Computed values

Q: What does DFT-r2SCAN give for InAu8Si2 (C2/m, #12)?
A: The mean interband ε2 from 800 to 2500 nm is 55.

Q: What does DFT-r2SCAN give for Mg3Zr12Zn (P4/mmm)?
A: The mean interband ε2 from 800 to 2500 nm is 52.

Q: What does DFT-r2SCAN give for Al5Pd2Y (Immm, #71)?
A: The mean interband ε2 from 800 to 2500 nm is 29.

Task: estimate the DFT-r2SCAN result for Sc8CAs3Se4 (R-3m).
Answer: mean interband ε2 from 800 to 2500 nm 3.7

Task: estimate the r²SCAN+rVV10 result for AlYbCsTe3 (Cmcm, #63).
Answer: mean interband ε2 from 800 to 2500 nm 1.4

Q: What does DFT-r2SCAN give for PtTi2N (Cmcm, #63)?
A: The mean interband ε2 from 800 to 2500 nm is 37.

Task: estimate the DFT-r2SCAN result for Ni3LaAs2 (C2/m, #12).
Answer: mean interband ε2 from 800 to 2500 nm 32

Task: estimate the DFT-r2SCAN result for CuRu5Sc6 (Immm, #71).
Answer: mean interband ε2 from 800 to 2500 nm 26